Within HSE06 ΔSCF on r2SCAN+rVV10 geometries, a surface Zn atom (bonded to H, 2 F and 2 O; 0.9 Å below the adsorbate-free surface's top heavy atom) beside reacted B2H6 (rearranged) on fluorinated wurtzite ZnO(10-10) (F coverage 11.9 nm⁻²) (0.75 nm⁻² coverage) (remark: its lab check passed, but had no case like this; the surface is metastable, as it has a lower form; its calibration, in a metal, may not carry over; other products may be lower) is found to have a Zn 2p3/2 core-level binding energy (CLBE, from the surface's pre-adsorption vacuum level, aligned to one measured peak) of 1028.78 eV.